Simulation summary

| formula | system | theory | remark | reaction energy of the ligand's uptake [eV] |
|---|---|---|---|---|
| fluorinated α-Al2O3(0001) with 10.2×10¹⁴ F/cm² | reaction Al(OCH3)* + F* + Si(CH3)3(OCH3)(g) → Al(OCH3)2* + SiF(CH3)3(g) at a top Al atom (originally bonded to 3 F and 3 O), with surface reconstruction, 1.37 nm² surface cell | RPBE//r2SCAN+rVV10 | not checked against measurements; the starting site has a lower form; the surface has many rebuilt forms, and lower ones may exist | -0.44 |